First-principles data

Within PET-MAD-S 1.6 (machine-learned potential), Ag3BiGa2Se6 (I-4) is found to have a lowest zone-center optical phonon frequency (negative if imaginary) of -27.14 cm-1. Ge4 Ni6 Pd1 (P3m1) was studied in MACE-MPA-0 (machine-learned potential), where its lowest zone-center optical phonon frequency (negative if imaginary) equals 40.06 cm-1. Within PET-OMAD-S (machine-learned potential), HfTa4W5 (P4/mmm) is found to have a lowest zone-center optical phonon frequency (negative if imaginary) of 37.67 cm-1. SrAgAs (I41md) was studied in HSE06, where its lowest zone-center optical phonon frequency (negative if imaginary) equals 57.98 cm-1. Hg1 O4 W1 (I41/a) was studied in r²SCAN, where its lowest zone-center optical phonon frequency (negative if imaginary) equals 67.82 cm-1. Within HISS, Cl5 K3 Mn1 (I4/mcm) is found to have a lowest zone-center optical phonon frequency (negative if imaginary) of -46.60 cm-1. Within MACE-MPA-0+D3(BJ) (machine-learned potential), Al2 Cd1 O6 Sn1 (P-3m1) is found to have a lowest zone-center optical phonon frequency (negative if imaginary) of 64.05 cm-1. Within PET-OMat-S (machine-learned potential), Li2Ti3TaO8 (P4332) is found to have a lowest zone-center optical phonon frequency (negative if imaginary) of 77.04 cm-1.